Crystal  System  Method  Remark  Total energy of the capacitor minus that of its polar-film counterpart [meV per formula unit]
short-circuited metal-insulator-metal stack of Ru(0001), tetragonal P42/nmc ZrO2(100) and Ru(0001)  8 cation planes thick, clamped to the polar phase's lattice, pseudocubic indices, fourfold axis in the plane along the polar phase's long axis, hcp Ru strained to fit the film, abrupt single-domain model  LDA on r2SCAN+rVV10 geometries  not checked against measurements; the electrode is strained by up to 5.5%; the film's middle turned polar  31